Relaxed structures from a DFT study of randomly placed Ag atoms on Ni sites in NiSi (Pnma); 6.2 per 100 lattice sites, or 12% of the Ni sites

They can include metastable forms, forms that only their symmetry keeps from distorting, and reference structures, such as a clean host or a free molecule. Many lattices were held, and may come from another functional. Learned potentials proposed many of the starting structures, and made any amorphous part.

A periodic cell (12 Ag, 84 Ni and 96 Si atoms), relaxed in PBEsol with the lattice free:
192
Lattice="-0.0019 6.7729 -11.2314 -10.4234 -6.7732 -5.6176 -10.4174 6.769 5.6117" pbc="T T T"
Ni -10.525 -0.907 -15.066
Si -12.109 0.848 -14.511
Si -13.821 2.549 -13.425
Si -8.864 2.555 -13.38
Ni -10.423 0.838 -12.978
Ni -15.566 4.216 -12.956
Ni -10.391 4.281 -12.959
Ni -5.195 4.246 -12.935
Ni -12.962 0.798 -12.281
Ni -7.8 0.841 -12.265
Ni -7.789 4.243 -12.25
Ni -12.944 4.281 -12.251
Si -11.37 -0.847 -11.698
Si -11.351 2.549 -11.718
Si -6.165 2.527 -11.712
Si -11.344 5.935 -11.666
Si -6.193 5.917 -11.673
Si -16.488 5.812 -11.649
Si -14.677 0.833 -10.794
Si -9.51 0.858 -10.758
Si -14.64 4.209 -10.752
Si -9.553 -2.419 -10.724
Si -9.499 4.22 -10.747
Si -4.323 4.251 -10.734
Ni -13.09 -0.827 -10.196
Ni -13.046 2.515 -10.209
Ni -7.875 2.53 -10.187
Ni -13.051 5.947 -10.174
Ni -7.897 5.892 -10.172
Ni -18.301 5.963 -10.182
Ni -7.882 -0.8 -10.135
Ni -2.644 5.891 -10.141
Ni -10.485 -0.795 -9.457
Ni -15.624 2.505 -9.531
Ni -10.463 2.537 -9.493
Ni -5.311 2.549 -9.504
Ni -15.62 5.902 -9.478
Ni -10.444 5.897 -9.464
Ag -10.516 -4.298 -9.419
Ni -5.309 5.883 -9.431
Si -17.295 4.21 -9.194
Si -12.163 -2.411 -8.856
Si -12.077 0.84 -8.914
Si -6.898 0.873 -8.876
Si -12.097 4.213 -8.927
Si -6.918 4.209 -8.91
Si -1.691 4.224 -8.864
Si -17.223 7.507 -8.808
Si -12.016 7.528 -8.825
Si -6.958 7.506 -8.848
Si -13.854 2.45 -8.023
Si -8.76 2.528 -7.969
Si -3.631 2.67 -8.033
Si -3.562 5.925 -7.953
Si -19.216 6.042 -8.038
Si -13.854 5.999 -7.982
Si -8.712 9.289 -7.957
Si -13.981 -0.825 -7.949
Si -8.765 -0.804 -7.945
Si -8.765 5.893 -7.927
Si -14.059 9.33 -7.795
Ni -10.394 -2.464 -7.371
Ni -15.534 0.884 -7.38
Ni -10.383 0.864 -7.376
Ni -5.182 0.859 -7.379
Ag -15.571 4.22 -7.406
Ni -10.384 4.19 -7.408
Ni -5.215 4.251 -7.375
Ni -10.339 7.625 -7.366
Ni -5.163 7.579 -7.362
Ni -15.539 7.59 -7.347
Ni -10.338 10.927 -7.335
Ni -12.948 -2.531 -6.681
Ni -7.763 -2.455 -6.665
Ni -12.972 0.827 -6.671
Ni -7.784 0.863 -6.671
Ag -18.165 4.22 -6.671
Ni -12.995 4.199 -6.694
Ni -7.745 4.213 -6.7
Ni -2.599 4.259 -6.677
Ni -7.749 7.597 -6.684
Ni -12.983 7.654 -6.643
Ni -13.009 11.031 -6.614
Ni -7.744 10.959 -6.616
Si -11.44 5.904 -6.282
Si -11.363 -0.798 -6.089
Si -6.171 -0.803 -6.102
Si -11.382 2.532 -6.114
Si -6.142 2.539 -6.119
Si -6.149 5.93 -6.093
Si -11.368 9.299 -6.081
Si -6.102 9.272 -6.109
Si -11.261 -4.11 -6.012
Si -16.543 6.105 -5.954
Si -11.284 12.569 -6.036
Si -16.474 2.392 -5.929
Si -9.438 4.097 -5.262
Si -14.636 -2.46 -5.243
Si -9.545 -2.406 -5.179
Si -9.49 0.855 -5.158
Si -4.311 4.266 -5.165
Si -9.459 7.702 -5.233
Si -14.639 0.825 -5.094
Si -14.67 7.639 -5.108
Si -9.46 10.972 -5.109
Si -9.709 -5.97 -5.047
Si -4.412 0.856 -5.037
Si -14.604 4.234 -5
Ni -13.045 -0.849 -4.562
Ni -7.87 -0.838 -4.554
Ni -13.064 2.478 -4.567
Ni -7.841 2.513 -4.592
Ni -2.677 2.658 -4.572
Ni -13.042 5.925 -4.595
Ni -7.864 5.962 -4.601
Ni -7.831 9.242 -4.626
Ni -13.106 9.384 -4.596
Ni -13.035 -4.182 -4.508
Ag -7.856 -4.195 -4.536
Ni -18.269 2.543 -4.527
Ni -15.646 -0.905 -3.857
Ni -5.311 -0.854 -3.856
Ni -10.469 -0.809 -3.855
Ni -10.499 2.532 -3.905
Ni -5.299 2.571 -3.876
Ag -10.481 5.87 -3.881
Ni -5.233 5.963 -3.88
Ni -10.497 9.31 -3.883
Ni -10.467 -4.165 -3.812
Ni -15.644 2.546 -3.812
Ni -15.7 5.956 -3.847
Si -6.823 4.27 -3.466
Si -17.208 0.828 -3.412
Si -1.919 0.85 -3.36
Si -12.16 7.715 -3.406
Si -12.082 -2.502 -3.252
Si -12.091 0.823 -3.276
Si -6.888 0.844 -3.282
Si -12.175 4.119 -3.257
Si -17.306 4.263 -3.281
Si -6.815 7.629 -3.317
Si -6.864 -2.432 -3.169
Si -8.775 9.209 -2.463
Si -3.591 -0.97 -2.413
Si -8.803 2.404 -2.448
Si -3.609 2.673 -2.411
Si -13.972 5.851 -2.444
Si -13.95 -0.878 -2.344
Si -8.754 -0.86 -2.336
Si -13.963 2.495 -2.316
Si -19.109 2.679 -2.298
Si -8.662 6.061 -2.349
Ni -15.575 0.796 -1.783
Ni -10.374 0.768 -1.774
Ni -5.17 0.759 -1.783
Ni -10.342 4.155 -1.8
Ni -15.586 4.297 -1.802
Ni -5.192 4.268 -1.782
Ni -10.448 7.643 -1.798
Ni -10.347 11.061 -1.794
Ni -12.988 0.797 -1.082
Ni -7.783 0.837 -1.065
Ni -13.014 4.228 -1.096
Ni -7.649 7.667 -1.094
Ag -18.172 0.841 -1.002
Ag -2.554 0.872 -0.988
Ag -7.734 4.2 -1.045
Ag -13.024 7.633 -0.998
Si -6.078 2.417 -0.561
Si -11.263 2.48 -0.597
Si -11.332 5.802 -0.599
Si -11.339 9.444 -0.581
Si -16.364 2.609 -0.533
Si -6.035 6.012 -0.432
Si -9.38 7.638 0.25
Si -14.783 0.75 0.41
Si -14.787 4.331 0.411
Si -4.356 0.697 0.531
Si -9.475 0.821 0.476
Si -9.548 4.087 0.497
Ag -13.085 2.508 0.997
Ni -13.068 5.803 1.043
Ni -7.834 5.939 1.045
Ni -7.828 2.487 1.082
Ni -15.666 2.539 1.757
Ni -10.465 2.479 1.786
Ag -5.231 2.569 1.832
Ag -10.488 6.001 1.781
Si -6.947 4.302 2.398
Si -12.111 4.181 2.5
Si -8.711 5.809 3.339
Ni -10.407 7.615 3.955

A periodic cell (12 Ag, 84 Ni and 96 Si atoms), relaxed in PBEsol with the lattice free:
192
Lattice="-0.0006 0.0045 -11.2236 -10.4169 -10.1677 0.0034 -10.4227 10.1738 -0.0046" pbc="T T T"
Si -9.431 -5.85 -10.812
Si -4.21 -2.462 -10.814
Si -19.861 0.748 -10.846
Si -9.605 0.772 -10.837
Si -4.256 0.827 -10.758
Si -14.633 0.963 -10.846
Si -14.645 4.13 -10.826
Si -9.605 4.343 -10.792
Si -14.689 -5.911 -10.71
Si -14.529 -2.622 -10.688
Si -9.486 -2.552 -10.736
Si -9.482 7.662 -10.732
Ni -7.884 -0.766 -10.254
Ag -7.853 2.517 -10.266
Ni -7.881 -7.638 -10.191
Ni -13.025 -4.263 -10.177
Ni -7.824 -4.247 -10.193
Ni -2.632 -0.861 -10.189
Ni -13.082 -0.839 -10.203
Ni -2.645 2.516 -10.173
Ni -13.031 2.602 -10.219
Ni -13.061 5.937 -10.174
Ni -7.937 5.915 -10.155
Ni -18.29 -0.837 -10.112
Ni -10.501 -4.248 -9.502
Ni -10.52 -0.878 -9.535
Ni -5.206 -0.86 -9.484
Ni -15.688 2.523 -9.482
Ni -5.217 2.517 -9.492
Ni -10.478 2.558 -9.535
Ni -10.533 5.988 -9.495
Ni -10.458 9.358 -9.467
Ag -10.46 -7.667 -9.44
Ag -5.236 -4.278 -9.433
Ni -15.645 -4.16 -9.445
Ag -15.686 -0.809 -9.439
Si -6.886 -2.433 -9.044
Si -12.204 0.874 -9.028
Si -6.724 4.325 -8.996
Si -6.966 -6.038 -8.851
Si -12.177 -5.889 -8.867
Si -12.111 -2.534 -8.914
Si -1.747 0.753 -8.854
Si -12.08 4.244 -8.898
Si -12.106 7.653 -8.905
Si -17.392 -2.621 -8.827
Si -6.795 0.752 -8.839
Si -17.402 0.949 -8.816
Si -8.724 -0.834 -8.128
Si -8.827 -4.348 -8.048
Si -3.522 -0.873 -7.957
Si -13.948 2.538 -7.994
Si -3.522 2.527 -7.958
Si -8.78 2.55 -7.957
Si -8.888 6.053 -7.999
Si -13.963 -4.216 -7.942
Si -19.168 -0.838 -7.914
Si -8.704 -7.632 -7.758
Si -13.85 -0.806 -7.833
Si -13.848 5.937 -7.837
Ni -10.41 -5.986 -7.373
Ni -15.589 -2.5 -7.353
Ni -10.388 -2.458 -7.403
Ni -5.17 -2.474 -7.362
Ag -10.426 0.816 -7.384
Ni -5.095 0.816 -7.379
Ni -15.584 4.13 -7.38
Ni -10.381 4.207 -7.371
Ni -5.153 4.247 -7.391
Ni -10.404 7.725 -7.379
Ni -10.395 -9.36 -7.318
Ni -15.595 0.889 -7.343
Ni -12.974 -5.943 -6.703
Ni -7.769 -5.877 -6.66
Ni -12.995 -2.557 -6.686
Ag -7.779 -2.568 -6.652
Ni -7.786 0.827 -6.689
Ni -2.533 0.826 -6.678
Ni -12.987 4.187 -6.683
Ni -12.971 7.675 -6.672
Ni -18.199 0.824 -6.617
Ni -12.973 0.921 -6.646
Ag -7.775 4.324 -6.612
Ni -7.79 7.605 -6.641
Si -11.213 -4.221 -6.228
Si -6.129 2.45 -6.183
Si -11.239 5.957 -6.205
Si -11.4 -7.658 -6.081
Si -5.921 -4.307 -6.139
Si -16.589 -0.814 -6.096
Si -16.609 2.525 -6.076
Si -16.469 -4.131 -6.022
Si -11.456 -0.923 -6.001
Si -0.934 -0.84 -6.043
Si -6.101 -0.741 -6.019
Si -11.379 2.645 -5.971
Si -14.736 -5.942 -5.267
Si -9.588 -6.022 -5.18
Si -14.773 -2.428 -5.161
Si -4.366 -2.442 -5.171
Si -4.171 0.765 -5.178
Si -14.676 0.869 -5.159
Si -14.776 4.118 -5.17
Si -9.679 -2.463 -5.056
Si -19.913 0.853 -5.129
Si -9.502 7.661 -5.134
Si -9.342 0.864 -4.991
Si -9.585 4.241 -4.974
Ni -7.884 -7.6 -4.575
Ag -13.026 -4.227 -4.616
Ni -2.633 -0.896 -4.551
Ni -18.294 -0.808 -4.577
Ag -13.069 5.946 -4.596
Ni -7.892 5.962 -4.551
Ag -7.847 -4.276 -4.535
Ni -13.117 -0.857 -4.54
Ni -7.87 -0.906 -4.531
Ni -13.101 2.588 -4.538
Ni -7.818 2.574 -4.506
Ni -2.65 2.554 -4.533
Ni -10.483 -7.674 -3.855
Ni -15.643 -4.256 -3.87
Ni -15.68 -0.758 -3.879
Ni -10.44 9.353 -3.852
Ni -10.453 -4.272 -3.84
Ni -5.228 -4.249 -3.848
Ni -10.483 -0.756 -3.82
Ni -5.248 -0.789 -3.828
Ni -15.667 2.475 -3.846
Ni -10.444 2.494 -3.808
Ag -5.251 2.527 -3.763
Ni -10.481 5.995 -3.843
Si -17.396 -2.512 -3.399
Si -1.683 0.821 -3.291
Si -17.325 0.872 -3.309
Si -12.116 0.885 -3.31
Si -6.799 -6.074 -3.214
Si -12.044 -6.031 -3.184
Si -6.815 -2.455 -3.187
Si -12.025 -2.437 -3.208
Si -6.972 0.754 -3.226
Si -12.027 4.158 -3.217
Si -6.946 4.365 -3.208
Si -12.012 7.735 -3.2
Si -8.77 -7.612 -2.375
Si -13.886 -0.732 -2.359
Si -8.775 -0.859 -2.31
Si -3.519 -0.867 -2.348
Si -19.143 -0.828 -2.332
Si -13.959 2.55 -2.339
Si -8.723 2.546 -2.307
Si -8.774 5.974 -2.326
Si -13.906 -4.319 -2.249
Si -8.83 -4.242 -2.16
Si -3.431 2.518 -2.174
Si -14.031 5.936 -2.181
Ni -10.371 -9.351 -1.774
Ag -15.592 -2.505 -1.794
Ni -15.598 0.849 -1.771
Ni -10.397 0.857 -1.779
Ni -10.348 4.259 -1.762
Ni -10.35 -5.965 -1.734
Ni -10.36 -2.521 -1.724
Ni -5.135 -2.509 -1.734
Ni -5.145 0.773 -1.736
Ni -15.56 4.192 -1.741
Ni -5.171 4.321 -1.709
Ni -10.335 7.665 -1.723
Ni -7.746 -5.984 -1.066
Ni -12.953 -2.531 -1.075
Ni -7.786 0.82 -1.077
Ni -18.213 0.935 -1.11
Ni -12.938 0.905 -1.076
Ni -12.948 4.231 -1.07
Ni -7.811 4.279 -1.055
Ni -12.94 7.648 -1.062
Ni -12.951 -5.937 -0.984
Ni -18.209 -2.542 -1.044
Ni -7.785 -2.512 -1.03
Ni -2.542 0.763 -1.045
Si -11.421 -7.671 -0.6
Si -6.216 -4.243 -0.647
Si -6.007 2.534 -0.6
Si -11.338 -4.242 -0.497
Si -11.39 -0.844 -0.514
Si -6.136 -0.848 -0.462
Si -0.907 -0.848 -0.455
Si -16.759 -0.719 -0.547
Si -16.57 2.526 -0.462
Si -11.316 2.564 -0.51
Si -11.375 5.965 -0.514
Si -6.214 5.879 -0.367

A periodic cell (12 Ag, 84 Ni and 96 Si atoms), relaxed in PBEsol with the lattice free:
192
Lattice="5.1774 0.0062 -11.1951 10.3649 6.798 5.5984 5.188 -13.6151 0.0119" pbc="T T T"
Si 6.112 -2.684 -10.578
Ag 7.747 -0.815 -10.2
Ni 7.764 -7.667 -10.119
Ni 7.752 -4.279 -10.1
Ni 10.295 -4.265 -9.459
Ni 10.318 -10.973 -9.427
Ni 10.337 -7.643 -9.423
Ni 5.193 -0.874 -9.36
Si 13.86 -9.334 -8.873
Si 8.709 -5.98 -8.856
Si 8.718 -9.318 -8.825
Si 8.719 -2.665 -8.763
Si 8.725 0.971 -8.784
Si 11.974 -4.342 -7.999
Si 11.928 -0.745 -7.996
Si 12.099 -10.954 -7.95
Si 12.02 -7.653 -7.879
Si 6.863 -7.641 -7.923
Si 6.853 -4.298 -7.866
Si 6.884 -0.935 -7.772
Si 11.81 2.434 -7.823
Ni 15.574 -9.344 -7.358
Ag 5.216 0.913 -7.358
Ni 10.421 -9.335 -7.324
Ni 10.398 -5.994 -7.343
Ni 15.594 -5.979 -7.334
Ni 5.231 -2.598 -7.32
Ni 10.426 -2.558 -7.317
Ni 10.333 0.787 -7.26
Ni 13.035 -5.904 -6.651
Ag 13.052 4.267 -6.657
Ni 7.797 -9.311 -6.636
Ni 13.002 -9.347 -6.628
Ni 7.821 -5.998 -6.633
Ni 7.807 -2.608 -6.59
Ag 13.015 -2.535 -6.614
Ni 12.941 0.824 -6.601
Ni 7.791 0.886 -6.61
Si 14.557 -7.657 -6.176
Si 9.373 -4.288 -6.19
Si 4.194 -0.959 -6.055
Si 9.417 2.569 -6.069
Si 9.377 -10.9 -5.986
Si 9.429 -7.66 -6.05
Si 14.709 -4.303 -6.012
Si 9.391 -0.896 -6.032
Si 14.694 -0.724 -5.973
Si 14.65 2.307 -5.904
Si 14.813 5.988 -5.86
Si 11.366 -6.068 -5.195
Si 6.084 -9.328 -5.134
Si 11.299 -9.322 -5.108
Si 6.134 -5.964 -5.113
Si 6.086 -2.596 -5.101
Si 11.222 -2.464 -5.063
Si 16.463 -2.501 -5.097
Si 11.247 0.828 -5.059
Si 16.57 0.822 -5.064
Si 11.241 4.138 -5.114
Si 16.474 -5.849 -5.049
Si 6.147 0.882 -4.942
Ni 7.702 -7.684 -4.556
Ni 7.66 -0.874 -4.58
Ni 7.711 2.595 -4.562
Ni 7.683 -11.001 -4.531
Ni 12.949 -7.676 -4.532
Ni 7.733 -4.273 -4.53
Ni 12.922 -4.237 -4.514
Ni 18.114 -4.155 -4.547
Ni 2.562 -0.856 -4.541
Ni 12.915 -0.807 -4.512
Ni 12.894 2.489 -4.492
Ni 18.128 -7.728 -4.449
Ni 10.319 -7.625 -3.853
Ni 5.152 -4.298 -3.851
Ni 5.053 -0.878 -3.886
Ni 10.266 -10.995 -3.846
Ni 5.158 -7.643 -3.844
Ag 10.309 -4.329 -3.783
Ni 15.51 -4.204 -3.807
Ni 10.279 -0.869 -3.806
Ni 15.516 -0.826 -3.807
Ni 10.308 2.549 -3.817
Ni 15.509 2.461 -3.762
Ag 15.522 -7.661 -3.745
Si 8.747 0.846 -3.464
Si 18.963 -5.918 -3.365
Si 8.665 -9.325 -3.275
Si 3.501 -2.619 -3.318
Si 13.887 -2.515 -3.278
Si 3.502 0.907 -3.34
Si 13.835 -9.445 -3.188
Si 8.57 -6.062 -3.237
Si 13.821 -5.873 -3.224
Si 8.596 -2.479 -3.239
Si 13.884 0.822 -3.208
Si 13.905 4.188 -3.238
Si 6.697 -0.965 -2.411
Si 6.744 2.689 -2.388
Si 6.828 -11.031 -2.331
Si 6.826 -7.67 -2.303
Si 12.041 -7.66 -2.342
Si 6.855 -4.264 -2.324
Si 17.223 -4.213 -2.306
Si 1.808 -0.776 -2.337
Si 12.014 -0.839 -2.33
Si 12.008 2.496 -2.297
Si 12.133 -4.233 -2.183
Si 17.39 -7.678 -2.142
Ni 10.356 -9.291 -1.781
Ni 10.355 -6.023 -1.773
Ni 5.2 -2.673 -1.787
Ni 10.379 -2.545 -1.762
Ni 15.611 -2.49 -1.772
Ni 10.379 0.8 -1.779
Ni 5.193 0.897 -1.814
Ni 5.281 -9.312 -1.722
Ni 5.234 -5.953 -1.73
Ni 15.637 -5.957 -1.729
Ni 15.614 0.821 -1.724
Ni 10.463 4.27 -1.729
Ni 13.048 -6.006 -1.059
Ni 2.648 -2.613 -1.086
Ni 13.059 -2.473 -1.077
Ag 7.768 0.826 -1.098
Ni 2.636 0.94 -1.089
Ni 7.799 -9.374 -1.047
Ni 12.995 -9.354 -1.034
Ni 7.763 -5.966 -1.045
Ni 18.208 -5.882 -1.025
Ni 7.769 -2.497 -1.042
Ni 13.011 0.819 -1.032
Ni 13.031 4.136 -1.022
Si 9.317 -4.261 -0.653
Si 4.302 -0.897 -0.705
Si 14.749 -4.229 -0.603
Si 9.433 -11.018 -0.51
Si 9.325 -7.651 -0.514
Si 14.692 -7.663 -0.479
Si 4.231 -4.295 -0.466
Si 14.652 -0.834 -0.457
Si 14.652 2.488 -0.461
Si 9.617 2.583 -0.538
Si 4.307 -7.637 -0.434
Si 9.46 -0.908 -0.424
Si 11.238 -6.132 0.309
Si 11.312 -2.374 0.349
Si 11.178 -9.26 0.393
Si 11.293 0.8 0.438
Si 6.071 -12.632 0.483
Si 6.143 -9.326 0.51
Si 6.106 -5.954 0.495
Si 16.512 -5.917 0.48
Si 6.074 -2.573 0.461
Si 5.821 0.772 0.495
Si 11.354 4.195 0.491
Ni 12.91 -7.636 0.935
Ni 7.743 -11.058 1.05
Ag 12.935 -4.258 1.021
Ni 7.717 -4.245 1.026
Ni 7.655 -0.77 1.04
Ag 7.684 2.498 1.036
Ni 12.935 2.464 1.028
Ni 7.693 -7.663 1.063
Ni 12.953 -0.865 1.06
Ni 15.678 -7.668 1.712
Ni 10.202 -7.634 1.707
Ag 10.312 -4.26 1.739
Ni 15.513 -4.216 1.746
Ni 5.068 -0.942 1.748
Ni 10.355 2.463 1.718
Ni 5.095 2.618 1.708
Ni 10.348 -0.842 1.772
Si 8.831 4.384 2.059
Si 14.116 -6.097 2.209
Si 8.653 -2.432 2.202
Si 13.937 0.802 2.319
Si 8.606 -6.011 2.356
Si 13.948 -2.465 2.43
Si 8.758 0.75 2.453
Si 11.947 -7.679 3.043
Si 12.164 2.398 3.209
Si 12.054 -0.87 3.272
Si 11.948 -4.106 3.524
Ag 10.479 4.158 3.813
Ni 15.652 -5.967 3.887
Ni 10.362 -2.459 3.892
Ni 10.5 0.84 3.864
Ag 13.069 -6.048 4.557
Ni 13.042 -2.476 4.617
Ni 13.049 0.78 4.568
Si 14.711 -4.136 5.163
